DFT-r2SCAN gives an O atom (bonded to 1 In, 1 Ga and 2 Zn; to 1 In, 1 Ga and 1 Zn without the defect; 2.53 Å from the defect) at interstitial H (charge -1; as a hydroxyl; nearest metals Zn at 2.3 Å, Zn at 2.5 Å, In at 2.6 Å, In at 2.6 Å and Ga at 3.0 Å) in a-InGaZnO₄ model prepared by cooling at 3 K/ps (remark: such values missed their lab check; a learned potential made the glass; it may ionize in a larger cell; metals trap two of the electrons, and in HSE06 such forms are almost never as stable as charge +1) a quadrupole coupling C_Q of ¹⁷O of -2.00 MHz and a field-gradient asymmetry η of 0.62.
LAK on r²SCAN geometries predicts that an O atom (bonded to 1 In, 1 Ga and 2 Zn at 1.96 to 2.13 Å) in amorphous In-Ga-Zn oxide (In:Ga:Zn = 4:2:3) (defect-free, quenched sample 6) (remark: such values missed their lab check; a learned potential made the glass) has a quadrupole coupling C_Q of ¹⁷O of 1.71 MHz.
DFT-r2SCAN gives an O atom (bonded to 1 In and 2 Zn; 3.73 Å from the defect) at interstitial H (charge -1; as a hydroxyl; nearest metals Zn at 2.4 Å, Zn at 2.5 Å, In at 2.6 Å, In at 2.6 Å and In at 2.8 Å) in amorphous indium-zinc oxide (1:2 In:Zn) (remark: such values missed their lab check; a learned potential made the glass; it may ionize in a larger cell; metals trap two of the electrons, and in HSE06 such forms are almost never as stable as charge +1; includes a lasting rearrangement of the glass) a quadrupole coupling C_Q of ¹⁷O of 3.82 MHz and a field-gradient asymmetry η of 0.56.
HSE06 on r²SCAN geometries predicts that an O atom (bonded to 3 In and 1 Zn; 3.48 Å from the defect) at interstitial H (charge +1; as a hydroxyl; nearest metals Zn at 2.5 Å, In at 2.7 Å, Ga at 2.8 Å, Ga at 3.0 Å and In at 3.1 Å) in amorphous indium gallium zinc oxide with an atomic ratio of In:Ga:Zn = 3:1:2 (remark: such values missed their lab check; a learned potential made the glass; the structure isn't a minimum in HSE06) has a quadrupole coupling C_Q of ¹⁷O of 1.58 MHz.
LAK on r²SCAN geometries predicts that an O atom (bonded to 2 In and 2 Zn; 2.84 Å from the defect) at an O vacancy (charge +2; the missing O was bonded to 2 In and 1 Ga; nearest metals In at 2.2 Å, Ga at 2.5 Å, Zn at 3.2 Å, Zn at 3.3 Å and In at 3.3 Å) in amorphous In-Ga-Zn oxide (In:Ga:Zn = 5:1:6) (remark: such values missed their lab check; a learned potential made the glass; includes a lasting rearrangement of the glass) has a quadrupole coupling C_Q of ¹⁷O of 2.86 MHz.
DFT-r2SCAN predicts that an O atom (bonded to 3 In; 2.86 Å from the defect) at an O vacancy (charge +2; the missing O was bonded to 2 In and 1 Ga; nearest metals In at 2.2 Å, Ga at 2.3 Å, In at 2.6 Å, In at 3.0 Å and Ga at 3.4 Å) in amorphous indium gallium zinc oxide with an atomic ratio of In:Ga:Zn = 3:2:1 (remark: such values missed their lab check; a learned potential made the glass) has a quadrupole coupling C_Q of ¹⁷O of 5.30 MHz and a field-gradient asymmetry η of 0.07.
LAK on r²SCAN geometries gives an O atom (bonded to 1 In and 3 Ga; 3.30 Å from the defect) at an O vacancy (charge 0; the missing O was bonded to 3 In and 1 Ga; nearest metals Ga at 1.8 Å, In at 1.8 Å, In at 2.2 Å, In at 2.5 Å and Ga at 3.3 Å) in amorphous indium-gallium oxide (1:1 In:Ga) (remark: such values missed their lab check; a learned potential made the glass) a quadrupole coupling C_Q of ¹⁷O of -3.13 MHz.
r²SCAN with semicore states predicts that an O atom (bonded to 4 In at 2.11 to 2.41 Å) in amorphous indium-zinc oxide (5:1 In:Zn) (defect-free, quenched sample 1) (remark: such values missed their lab check; a learned potential made the glass) has a quadrupole coupling C_Q of ¹⁷O of 2.90 MHz.
LAK on r²SCAN geometries gives an O atom (bonded to 2 In and 1 Zn; 3.28 Å from the defect) at an O vacancy holding two H (charge +2; as one H on metal and a hydroxyl; the missing O was bonded to 1 In, 1 Ga and 2 Zn; nearest metals In at 1.8 Å, Zn at 2.0 Å, Zn at 2.2 Å, Ga at 2.4 Å and Zn at 3.6 Å) in amorphous indium gallium zinc oxide with an atomic ratio of In:Ga:Zn = 2:1:1 (remark: such values missed their lab check; a learned potential made the glass) a quadrupole coupling C_Q of ¹⁷O of 4.54 MHz.
HSE06 on r²SCAN geometries predicts that an O atom (bonded to 2 Ga and 1 Zn at 1.83 to 1.94 Å) in amorphous gallium-zinc oxide (2:1 Ga:Zn) (defect-free, quenched sample 2) (remark: such values missed their lab check; a learned potential made the glass) has a quadrupole coupling C_Q of ¹⁷O of 3.05 MHz.
r²SCAN with semicore states gives an O atom (bonded to 2 Ga at 1.77 to 1.79 Å) in amorphous gallium-zinc oxide (5:1 Ga:Zn) (defect-free, quenched sample 2) (remark: such values missed their lab check; a learned potential made the glass) a quadrupole coupling C_Q of ¹⁷O of -5.10 MHz.
LAK on r²SCAN geometries gives an O atom (bonded to 3 In; 2.83 Å from the defect) at interstitial H (charge -1; as a hydroxyl; nearest metals Zn at 2.5 Å, In at 2.6 Å, In at 2.7 Å, In at 3.4 Å and In at 3.6 Å) in amorphous indium gallium zinc oxide with an atomic ratio of In:Ga:Zn = 10:1:1 (remark: such values missed their lab check; a learned potential made the glass; it may ionize in a larger cell; metals trap two of the electrons, and in HSE06 such forms are almost never as stable as charge +1; includes a lasting rearrangement of the glass) a quadrupole coupling C_Q of ¹⁷O of 2.78 MHz.